1. ZnMoF6 [R-3]: r2SCAN+U and HSE06 highest polar longitudinal frequency 671 cm-1
2. BeMgO₄Zn₂ [I4̄2m]: r2SCAN highest polar longitudinal frequency 805 cm-1
3. Se₂Zr [P6₃mc]: r2SCAN and r2SCAN+rVV10 highest polar longitudinal frequency 263 cm-1
4. LiSr2Fe2N3 [C2/c]: r2SCAN and HSE06 highest polar longitudinal frequency 691 cm-1
5. SrCaAl4O8 [Imm2]: r2SCAN highest polar longitudinal frequency 975 cm-1
6. Bi₆MoO₁₂ [R3̄]: r2SCAN highest polar longitudinal frequency 682 cm-1
7. Al₂CuO₄ [I4₁/amd]: r2SCAN and HSE06 highest polar longitudinal frequency 859 cm-1
8. FeLaO₄Sr [I4mm]: r2SCAN+U and HSE06 highest polar longitudinal frequency 711 cm-1